Simulation summary

Crystal  Symmetry  System  Functional  Result  experimental value
lanthanum iridium silicide (LaIr3Si2)  P6/mmm  -  TPSS  density of electronic states g(E) within roughly 0.2 eV on either side of the Fermi level 0.241 states/eV per atom  -
AuPd3Sn4  C2/m  on the lattice of AuCu3Sn4  r2SCAN meta-GGA  density of electronic states g(E) within roughly 0.2 eV on either side of the Fermi level 0.371 states/eV per atom  -
MnFePt2Ni4  Pmm2  -  TPSS  density of electronic states g(E) within roughly 0.2 eV on either side of the Fermi level 0.631 states/eV per atom; electron spin polarization in an energy window around E_F -35.10 %; largest atomic spin magnetic moment 3.575 Bohr magnetons  -
indium strontium hydride (InSrH3)  Pm-3m  -  DFT (PBEsol)  density of electronic states g(E) within roughly 0.2 eV on either side of the Fermi level 0.333 states/eV per atom  -
intermetallic Hf2Ag  I4/mmm  -1.5% equibiaxial strain in (001)  DFT (PBEsol)  density of electronic states g(E) within roughly 0.2 eV on either side of the Fermi level 0.457 states/eV per atom; average v_F 4.683 10⁵ m/s; elastic strain energy 3.858 meV atom⁻¹; average in-plane stress (σ_xx + σ_yy)/2 (tensile > 0) -2.078 GPa  -
MgAg5Cd4  P4/mmm  -  r2SCAN meta-GGA  density of electronic states g(E) within roughly 0.2 eV on either side of the Fermi level 0.241 states/eV per atom  -
hafnium titanium nitride (HfTi4N5)  Immm  -  r2SCAN meta-GGA  density of electronic states g(E) within roughly 0.2 eV on either side of the Fermi level 0.404 states/eV per atom  -
PtPdSi2  P21/m  -2% biaxial strain in the (010) plane  DFT (PBEsol)  density of electronic states g(E) within roughly 0.2 eV on either side of the Fermi level 0.212 states/eV per atom; elastic strain energy 8.140 meV atom⁻¹; average in-plane stress (σ_xx + σ_yy)/2 (tensile > 0) -4.662 GPa  -
intermetallic Ag2Cu3NiSn2  Pm  -  AM05  density of electronic states g(E) within roughly 0.2 eV on either side of the Fermi level 0.341 states/eV per atom  -
Sb  Pm-3m  -  RPBE  density of electronic states g(E) within roughly 0.2 eV on either side of the Fermi level 0.512 states/eV per atom; average v_F 15.42 10⁵ m/s  -
cesium cadmium mercury hydride (Cs2CdHgH6)  Fm-3m  -  PBE+SOC  density of electronic states g(E) within roughly 0.2 eV on either side of the Fermi level 0.112 states/eV per atom  -
NbMoCSi  Pmm2  -  DFT (PBEsol)  density of electronic states g(E) within roughly 0.2 eV on either side of the Fermi level 0.470 states/eV per atom; average v_F 3.923 10⁵ m/s  -
shandite-type Ni3Pb2Se2  R-3m  +0.75% biaxial strain in the (10-10) plane  DFT (PBEsol)  density of electronic states g(E) within roughly 0.2 eV on either side of the Fermi level 0.554 states/eV per atom; elastic strain energy 0.564 meV atom⁻¹; average in-plane stress (σ_xx + σ_yy)/2 (tensile > 0) 0.693 GPa  -
Au  Fm-3m  -  r2SCAN+rVV10  density of electronic states g(E) within roughly 0.2 eV on either side of the Fermi level 0.270 states/eV per atom; average v_F 14.22 10⁵ m/s; polycrystalline shear modulus in the Voigt-Reuss-Hill approximation 21.10 GPa; Hill-averaged Young's modulus 60.71 GPa; C11 180.5 GPa; C12 156.2 GPa  shear modulus = 27 GPa (approximate value), Young's modulus = 78 GPa (fcc), C11 = 186 GPa (single crystal, 298 K, adiabatic), C12 = 163.1 GPa (fcc, 300 K)
PbHgSeTe  R3m  at 1.5 gigapascals  rSCAN  density of electronic states g(E) within roughly 0.2 eV on either side of the Fermi level 0.235 states/eV per atom; average v_F 5.097 10⁵ m/s  -
MoAg  Cmmm  +1.2% uniaxial strain along [100]  DFT-LDA  density of electronic states g(E) within roughly 0.2 eV on either side of the Fermi level 0.662 states/eV per atom; average v_F 5.886 10⁵ m/s  -